DFT results

LuCoF6 (P-1)
functional: r2SCAN+U
net magnetization: 0.00 μ_B/atom

RbZn4As3 (P4/mmm, No. 123)
functional: r2SCAN meta-GGA
net magnetization: 0.00 μ_B/atom

NaHgSb (P63/mmc, No. 194)
functional: GGA-PBE
net magnetization: 0.00 μ_B/atom

thallium cadmium fluoride (TlCdF3) (R3m, No. 160)
functional: r2SCAN meta-GGA
net magnetization: 0.00 μ_B/atom